GGA-PBEsol gives Pd3Be intermetallic (Cmcm, No. 63) (remark: not checked against measurements) a squared Drude plasma frequency (ħω_p)² along a of 37.0 eV², a squared Drude plasma frequency (ħω_p)² along b of 22.7 eV² and a c-axis Drude plasma energy squared of 17.5 eV².